Computed values

We ran r²SCAN+rVV10 on the (11-20) surface of Sc6NiTe2 (P-62m) and found that its surface energy is 1.16 J/m². We ran r2SCAN meta-GGA on the (01-12) surface of HfIn (R-3m) and found that its surface energy is 0.94 J/m².